Simulation summary

Crystal & System & Theory & Remark & Classical (Franck-Condon) emission energy for radiative electron capture at charge +4 [eV] & Vertical excitation energy from the defect level to the CBM, initial charge state +3 [eV] \\
\hline
monoclinic HfO$_{2}$ & interstitial Hf (Hf$_{i}$), N↑ − N↓ equivalent to 0 μB at q = +4 and 1 μB at q = +3 & HSE06 & an unsure charge correction; such energies were too low in their lab check & 1.62 & 3.30 \\